Simulation summary

Within scalar-relativistic LDA, an isolated pair of neutral Be and Ca atoms (lowest electronic state found, relative to the separate atoms) (remark: not checked against measurements) is found to have an interaction energy (0.3 Å apart) of 849.1 eV, an interaction energy (0.35 Å apart) of 589.7 eV, an interaction energy (0.4 Å apart) of 423.0 eV, an interaction energy (0.45 Å apart) of 313.8 eV, an interaction energy (0.5 Å apart) of 240.2 eV and an interaction energy (0.6 Å apart) of 151.3 eV.